DFT results

r2SCAN run on cobalt gallium germanide (Co₃Ga₂Ge) (Cmmm), (130) surface, a half-occupied layer of Ga₂Ge termination above 3 Co finished: work function φ = 4.4 eV
r2SCAN+rVV10 run on gallium sulfide (GaS) (R-3m), (0001) surface, S termination above Ga finished: surface energy = 0.1 J/m^2
r2SCAN+rVV10 run on (21-30) B4 MgSe surface, MgSe termination above MgSe, from the bulk band edges finished: ionization potential = 6.6 eV
r2SCAN with HSE06 band edges run on lithium tantalum fluoride (LiTaF₆) (R-3), F self-interstitial finished: number of unpaired electrons per defect of charge +1 = 0.00, number of unpaired electrons per defect of charge 0 = 1, number of unpaired electrons per defect of charge -1 = 0.00
r2SCAN run on calcium gallium arsenide (Ca₃Ga₂As₄) (Pnnm), (100) surface, a half-occupied layer of Ca termination above Ga, from the bulk band edges finished: electron affinity χ = 3.0 eV
DD-RSH-CAM run on ZrO2 (Pca21), Mo on Zr's site (remark: further charges may be stable) finished: (-2/-1) charge transition level above the VBM = 5.88 eV, (-2/-1) charge transition level below the CBM = 0.56 eV, (-4/-2) charge transition level above the VBM = 5.99 eV, (-4/-2) charge transition level below the CBM = 0.46 eV
r2SCAN run on NbPtB (Cmcm), (010) surface, ending in Pt over Nb finished: work function φ = 5.2 eV
HSE06 run on CaGeO₃ garnet, Al incorporated on the Ge sublattice, crystallographic site 8d, x/a = 0, y/b = 0, z/c = 0.5 (remark: further charges may be stable) finished: (-1/0) charge transition level above the VBM = 0.61 eV, (-1/0) charge transition level below the CBM = 3.97 eV
r2SCAN run on Sc2BiSe (R-3m), (0001) surface, ending in half a plane of Se over Sc finished: surface energy = 1.1 J/m^2
r2SCAN run on lithium barium osmium oxide (LiBa₂OsO₆) (Fm-3m), (100) surface, O termination above 2 Ba finished: work function φ = 3.1 eV
r2SCAN run on europium aluminum phosphide (Eu₃Al₂P₄) (C2/c), (110) surface, AlP termination above Eu finished: work function φ = 2.9 eV
HSE06 run on (010) C₄H₁₂CaO₁₀ surface (P-1), H termination above H and H, from the bulk band edges finished: electron affinity χ = 0.3 eV
HSE06 run on Li3Ba2NbN4 (C2/c), (10-1) surface, ending in Ba over N, from the bulk band edges finished: electron affinity χ = -1.1 eV
r2SCAN with HSE06 band edges run on orthorhombic SrSnO₃ (Pnma), antisite Sn on the Sr sublattice (remark: further charges may be stable) finished: (0/+2) charge transition level above the VBM = 2.42 eV, (0/+2) charge transition level below the CBM = 1.11 eV
DD-RSH-CAM run on Ba3MgSb2O9 (P63/mmc), La on Ba's site, site 2b at 0 0 0.25 finished: (-1/+1) charge transition level above the VBM = 5.47 eV, (-1/+1) charge transition level below the CBM = 0.98 eV
r2SCAN run on Zr₂CuZn₃ intermetallic (Pmm2), (001) surface, a half-occupied layer of Zn termination above Zn, Zr and Cu finished: work function φ = 4.1 eV